{"formula": "V_O near the SiO2/4H-SiC interface, polar (0001) and (000-1) faces", "case": "in a-SiO2 3.1 Å from interface 1, the Si-face 4H-SiC(0001)/a-SiO2 interface", "xc": "r2SCAN", "remark": "one site in one model; a metastable level in HSE06; the same calculation in HSE06 missed its lab check", "ε(+2/+1) − E_VBM, 4H-SiC [eV]": 0.63}